Simulation summary

formula  space group  case  functional  remark  result  experiment
Ca2TiSnO6  P4/mmm  -  DFT-PBE  doubtful  hole mass (harmonic mean over directions) 1.157 m_e  -
β-BiI  C2/m, no. 12  -  rev-vdW-DF2  -  hole mass (harmonic mean over directions) 0.648 m_e  -
Zn7MgO8  Pm, no. 6  -0.5% uniaxial strain along [001]  DFT-PBE  -  hole mass (harmonic mean over directions) 0.562 m_e; energy relative to the unstrained cell 0.072 meV/atom; uniaxial stress, positive in tension -0.585 GPa  -
In6P4SbAs  Cm, no. 8  -  DFT-PBE  doubtful: the gap is so narrow that the bands may be inverted  hole mass (harmonic mean over directions) 0.060 m_e  -
YInN2  P21/m  -  DFT-PBEsol  -  hole mass (harmonic mean over directions) 0.801 m_e; energy relative to the Cmmm order 2.529 meV/atom  -
PbHfSr2O6  P4/mmm, no. 123  -  DFT-PBEsol  doubtful  hole mass (harmonic mean over directions) 0.559 m_e  -
monoclinic InSe  C2/m, no. 12  -  TASK  -  hole mass (harmonic mean over directions) 0.350 m_e  InSe (hexagonal): hole mass = 0.5 m_e (in the basal plane)
Al2SeS  P-6m2, no. 187  -  PBE+D4  -  hole mass (harmonic mean over directions) 0.512 m_e; shear modulus (Hill average) 20.28 GPa; Young's modulus (Hill average) 50.60 GPa; elastic constant C11 103.1 GPa; elastic constant C12 28.27 GPa  -